DFT results

1. Bi<sub>4</sub>La<sub>5</sub>As (Immm): r²SCAN density of states within about 0.2 eV of the Fermi energy 0.081 states/eV per atom
2. AgCuS2 (P21/c): GGA-PBEsol density of states within about 0.2 eV of the Fermi energy 0.359 states/eV per atom
3. Ga<sub>4</sub>AgPd<sub>3</sub>Ca<sub>2</sub> (P-4m2): LAK density of states within about 0.2 eV of the Fermi energy 0.512 states/eV per atom
4. IrFeV<sub>4</sub>Ta<sub>2</sub> (Pm), +1% strain along [010], no Poisson relaxation: GGA-PBEsol density of states within about 0.2 eV of the Fermi energy 0.709 states/eV per atom, strain-induced change in total energy 2.032 meV atom⁻¹, uniaxial normal stress (compression negative) 4.485 GPa
5. Cu<sub>2</sub>NiBa (R-3m): r2SCAN+rVV10 density of states within about 0.2 eV of the Fermi energy 0.552 states/eV per atom, average electron speed at the Fermi level 4.686 10⁵ m/s
6. Sc<sub>2</sub>STe<sub>2</sub> (R-3m): rev-vdW-DF2 density of states within about 0.2 eV of the Fermi energy 0.192 states/eV per atom
7. UPtAs2 (P4/nmm): PBEsol+SOC density of states within about 0.2 eV of the Fermi energy 1.263 states/eV per atom, maximum local spin moment 0.828 μ_B, magnitude of the largest atomic orbital magnetic moment 1.420 μ_B
8. RhCu6 (R-3m): GGA-PBEsol density of states within about 0.2 eV of the Fermi energy 0.374 states/eV per atom
9. PtAg7 (Fm-3m): r²SCAN density of states within about 0.2 eV of the Fermi energy 0.225 states/eV per atom
10. TaTiRu2 (Pmma), +1.5% biaxial strain in the (010) plane, other dimensions held: GGA-PBEsol density of states within about 0.2 eV of the Fermi energy 0.630 states/eV per atom, strain-induced change in total energy 9.751 meV atom⁻¹, average in-plane stress (tensile positive) 7.101 GPa
11. NbKS<sub>3</sub> (Pm-3m): LDA density of states within about 0.2 eV of the Fermi energy 0.411 states/eV per atom
12. Nb3Ru4Zn (R-3m): optB86b-vdW density of states within about 0.2 eV of the Fermi energy 0.608 states/eV per atom